Formula	Symmetry	Case	Method	Remark	Result
TaNi6Si	P4/mmm	-	r²SCAN	-	E_form -0.4 eV atom⁻¹
OsBi6O12	R-3	under an applied pressure of 12 GPa	GGA-PBEsol	-	volume 14 Å³/atom
Cu3AgNb4O12	P1	under an applied pressure of 7.5 GPa	r²SCAN	-	calculated Eg (direct) 0.959 eV
AlB2-type HfB2	P6/mmm	+3% [0001] uniaxial strain	GGA-PBEsol	without LO-TO splitting	maximum zone-center phonon frequency (no LO-TO splitting) 840 cm⁻¹
Al4MnCu	P4/mmm	-	optB86b-vdW	-	N(E) within ~0.2 eV of EF 0.265 states/eV per atom
Sc2RhCu	Fm-3m	-	vdW-DF3-opt1	-	N(E) within ~0.2 eV of EF 0.650 states/eV per atom; mean Fermi velocity ⟨vF⟩ 5.264 10⁵ m/s; G_Hill 44.03 GPa; E_Hill 118.2 GPa; C11 171.4 GPa; C12 101.8 GPa
TaTi2W3Al2	C2	-	GGA-PBEsol	-	N(E) within ~0.2 eV of EF 1.112 states/eV per atom
ZrSnTe4	Cmc21	-	r2SCAN+D3(BJ)	-	E_form -0.6 eV atom⁻¹
IrCu5	R32	-	HSE12s	-	N(E) within ~0.2 eV of EF 0.281 states/eV per atom
BaTa2S6	C2/m	-	GGA-PBEsol	-	reciprocal of the direction-averaged inverse hole effective mass 0.475 m_e
1T-PtS2	-	-	rVV10	-	reciprocal of the direction-averaged inverse hole effective mass 0.712 m_e
MgWCo4Ga2	P4/mmm	-	vdW-DF-cx	-	net magnetization 0.3 Bohr magnetons per atom